- the aqueous equilibrium [MoO2(OH)2(H2O)] + C3H6O3 ⇌ [MoO2(C3H5O3)(OH)(H2O)] + H2O, ligand, in any protonation state: L-lactate: PBE0-D3(BJ)/SMD//B3LYP-D4 with 12 explicit outer waters (remark: not checked against measurements, and ωB97M-V/SMD's mean absolute error on binding constants is 1.8 log units) log10 of the equilibrium constant at 25 °C 4.9
- aqueous equilibrium [MoO(O2)2(OH)]⁻ + H2O2 ⇌ [MoO(HO2)(O2)2(H2O)]⁻, ligand, in any protonation state: peroxide: ωB97M-V/C-PCM//B3LYP-D4 with no outer waters (remark: not checked against measurements, and ωB97M-V/SMD's mean absolute error on binding constants is 8.1 log units) log10 of the equilibrium constant at 25 °C -0.2
- complexation of [TaO(OH)3(H2O)2] by Br⁻ in water that consumes H⁺ and yields [TaBr(OH)4(H2O)] plus H2O: ωB97M-V/SMD//B3LYP-D4 with 12 explicit outer waters (remark: not checked against measurements, and ωB97M-V/SMD's mean absolute error on binding constants is 1.8 log units) log10 of the equilibrium constant at 25 °C -3.8, standard Gibbs energy of reaction at 25 °C 22.0 kJ/mol
- ligand exchange reaction [SnCl3(OH)3]²⁻ + Cl⁻ + H⁺ → [SnCl4(OH)2]²⁻ + H2O in water: DLPNO-CCSD(T)/CBS//B3LYP-D4 plus ωB97M-V/SMD solvation with no outer waters and a literature proton hydration energy (remark: not checked against measurements, and ωB97M-V/SMD's mean absolute error on binding constants is 8.1 log units) log10 of the equilibrium constant at 25 °C 12.1
- the aqueous equilibrium [Ge(C3H3O4)(OH)3(H2O)] + C3H4O4 ⇌ [Ge(C3H2O4)2(H2O)2] + 2 H2O, ligand, in any protonation state: malonate: PBE0-D3(BJ)/SMD//B3LYP-D4 with 12 explicit outer waters (remark: not checked against measurements, and ωB97M-V/SMD's mean absolute error on binding constants is 1.8 log units) log10 of the equilibrium constant at 25 °C 4.3
- aqueous ligand substitution [MoO2(OH)2(H2O)] + C6H6O3 → [MoO2(C6H5O3)(OH)(H2O)] + H2O, ligand, in any protonation state: maltolate: ωB97M-V/SMD//B3LYP-D4 with 12 explicit outer waters plus a DLPNO-CCSD(T) correction found without them (remark: not checked against measurements, and ωB97M-V/SMD's mean absolute error on binding constants is 1.8 log units) log10 of the equilibrium constant at 25 °C 10.0
- ligand-exchange equilibrium [VO2(OH)2]⁻ + H3PO4 ⇌ [VO2(H2PO4)(OH)]⁻ + H2O in water, ligand, in any protonation state: phosphate: ωB97M-V/SMD//B3LYP-D4 with 12 explicit outer waters plus a DLPNO-CCSD(T) correction found without them (remark: not checked against measurements, and ωB97M-V/SMD's mean absolute error on binding constants is 1.8 log units; a large T1 diagnostic) log10 of the equilibrium constant at 25 °C 4.4
- formation of [Zr(O2)(OH)2(H2O)2] from [Zr(OH)4(H2O)2] and H2O2 in aqueous solution with release of 2 H2O, ligand, in any protonation state: peroxide: PBE0-D3(BJ)/SMD//B3LYP-D4 with no outer waters (remark: not checked against measurements, and ωB97M-V/SMD's mean absolute error on binding constants is 8.1 log units) log10 of the equilibrium constant at 25 °C 3.2
- the aqueous equilibrium [VO(OH)3] + C3H4O4 ⇌ [VO(C3H2O4)(OH)(H2O)2], ligand, in any protonation state: malonate: ωB97M-V/SMD//B3LYP-D4 with 12 explicit outer waters (remark: not checked against measurements, and ωB97M-V/SMD's mean absolute error on binding constants is 1.8 log units) log10 of the equilibrium constant at 25 °C 2.1, standard Gibbs energy of reaction at 25 °C -12.2 kJ/mol
- reaction of [Ti(OH)4(H2O)2] with H2PO2⁻ and H⁺ in water to give [Ti(H2PO2)(OH)3(H2O)2] and H2O, ligand, in any protonation state: hypophosphite: ωB97M-V/C-PCM//B3LYP-D4 with no outer waters and a literature proton hydration energy (remark: not checked against measurements, and ωB97M-V/SMD's mean absolute error on binding constants is 8.1 log units) log10 of the equilibrium constant at 25 °C 12.5
- aqueous ligand substitution [TiF2(OH)2(H2O)2] + HF → [TiF3(OH)(H2O)2] + H2O: ωB97M-V/SMD//B3LYP-D4 with 12 explicit outer waters (remark: not checked against measurements, and ωB97M-V/SMD's mean absolute error on binding constants is 1.8 log units) log10 of the equilibrium constant at 25 °C 3.5, standard Gibbs energy of reaction at 25 °C -19.7 kJ/mol
- aqueous ligand substitution [RuO2F2(H2O)2] + HF → [RuOF3(OH)(H2O)] + H2O: r2SCAN-D4/SMD//B3LYP-D4 with 12 explicit outer waters (remark: not checked against measurements, and ωB97M-V/SMD's mean absolute error on binding constants is 1.8 log units; a closed shell was kept, though an open one is lower) log10 of the equilibrium constant at 25 °C -14.1